Computed values

crystal & symmetry & system & method & remark & result & observed \\
\hline
HfTiO4 & Cmmm & - & r²SCAN & has imaginary modes & high-frequency dielectric constant 5.60; index of refraction (n) 2.37; double refraction 0.239; sub-bandgap reflectance 0.165; α$_{e}$ 9.94 Å³ per formula unit; frequency of the highest polar LO mode 799 cm^-1 & HfTiO4 (orthorhombic, Pbcn): refractive index = 2.08 (film, at 550 nm, as deposited, XPS Hf:Ti 0.48:0.52) \\
rhombohedral GaCoLa$_{2}$O$_{6}$ & R-3 & - & r2SCAN+U & - & rms displacement of La along c at 298 K 0.070 Å; √⟨u_⊥c²⟩ of La at 298 K 0.070 Å; rms displacement of Co along c at 298 K 0.052 Å; √⟨u_⊥c²⟩ of Co at 298 K 0.053 Å; rms displacement of Ga along c at 298 K 0.059 Å; √⟨u_⊥c²⟩ of Ga at 298 K 0.060 Å & - \\
A-type Pr2O3 & P-3m1 & electrons & HSE & - & peak relaxation-time-normalized power factor at 300 K 7.4 ×10¹⁰ W/(m K² s); peak relaxation-time-normalized power factor at 600 K 28 ×10¹⁰ W/(m K² s); peak relaxation-time-normalized power factor at 900 K 51 ×10¹⁰ W/(m K² s) & - \\
tetragonal BeMgTe$_{2}$ & I-42d & - & r2SCAN+rVV10 & - & phonon cutoff frequency 464 cm^-1; ⟨ω$_{ph}$⟩ 214 cm^-1; Debye temperature θ$_{D}$ from the average phonon frequency 410 K; largest phonon DOS gap 99 cm^-1; energy of zero-point lattice vibrations 39.8 meV atom⁻¹; c$_{v}$ at 298 K 0.308 J/g·K & - \\